{"formula": "bare monoclinic HfO2(001)", "case": "Mo atom (in F4Mo; bonded to 4 F, and to 2 O of the surface) of reacted MoF6 (split into F4Mo (on Hf and O) and 2 × F (on Hf)), coverage 0.95 per nm²", "xc": "HSE06 ΔSCF on r2SCAN+rVV10 geometries", "remark": "not checked against measurements; the surface is metastable, as it has a lower form; other products may be lower; less sure, as electrons probably drifted into a level that the hole pulls down; less sure for a transition metal in a compound", "E_B(Mo 3d5/2) − E_B(Mo 3d5/2 of Mo bonded to 6 F in gas-phase MoF₆) [eV]": -3.70}